Calculations on the reaction O-H* + HfCp(NMe2)3 → O-Hf(C5H5)(NMe2)2* + HNMe2 (HfCp(NMe2)3 = (cyclopentadienyl)tris(dimethylamido)hafnium) at a full inhibitor layer of acetic acid (bound by AcOH + OH* → C2H3O2* + H2O; 3.4 per nm²), less one molecule per cell, on a-SiO₂ (4.1 OH/nm²) (1.45 nm² periodic slab, gas held at 10 Pa) with transition-state theory on ωB97M-V//r²SCAN+rVV10 (remark: not checked against measurements; from a constrained structure, not a true saddle; one patch of a glass that a learned potential made; the slab has a lower form; with estimated vibrations) yield a log10 of the net rate per site in s⁻¹ at 150 °C, ignoring competing reactions of -1.6, a log10 of the net rate per site in s⁻¹ at 250 °C, ignoring competing reactions of -2.3 and a log10 of the net rate per site in s⁻¹ at 350 °C, ignoring competing reactions of -2.7.